First-principles data

- RaH$_2$ (Fm-3m): HSE06 with spin-orbit coupling where it matters, at 300 K HSE06 density-of-states hole mass m$_{dh}$ 0.54 mₑ
- GaInZnP$_4$H$_4$ (Pc): HSE06 with spin-orbit coupling where it matters, at 300 K HSE06 density-of-states hole mass m$_{dh}$ 0.84 mₑ
- InAlSe2 (C2/c), carriers: holes: HSE06 with spin-orbit coupling where it matters, at 300 K HSE06 density-of-states hole mass m$_{dh}$ 0.52 mₑ
- BeMgTe$_2$ (I-42d): HSE06 with spin-orbit coupling where it matters, at 300 K HSE06 density-of-states hole mass m$_{dh}$ 0.66 mₑ
- Al$_4$MgAs$_4$Te (P2$_1$), carriers: holes: HSE06 with spin-orbit coupling where it matters, at 300 K HSE06 density-of-states hole mass m$_{dh}$ 0.58 mₑ
- Cd$_2$PbS$_3$ (Pmn2$_1$), carriers: holes: HSE06 with spin-orbit coupling where it matters, at 300 K HSE06 density-of-states hole mass m$_{dh}$ 2.00 mₑ
- AgSi2H2Br (P21/m): HSE06 with spin-orbit coupling where it matters, at 300 K HSE06 density-of-states hole mass m$_{dh}$ 2.00 mₑ
- CdBeTe2 (Pca21): HSE06 with spin-orbit coupling where it matters, at 300 K HSE06 density-of-states hole mass m$_{dh}$ 0.54 mₑ
- Al$_3$AsTe$_3$ (C222$_1$), carriers: holes: HSE06 with spin-orbit coupling where it matters, at 300 K HSE06 density-of-states hole mass m$_{dh}$ 0.52 mₑ
- Mg$_2$CaAsP (Pnma): HSE06 with spin-orbit coupling where it matters, at 300 K HSE06 density-of-states hole mass m$_{dh}$ 1.82 mₑ
- Mg$_2$CaTe$_3$ (P6$_3$/mmc): HSE06 with spin-orbit coupling where it matters, at 300 K HSE06 density-of-states hole mass m$_{dh}$ 0.77 mₑ
- beta-SiC: HSE06 with spin-orbit coupling where it matters, at 300 K HSE06 density-of-states hole mass m$_{dh}$ 2.83 mₑ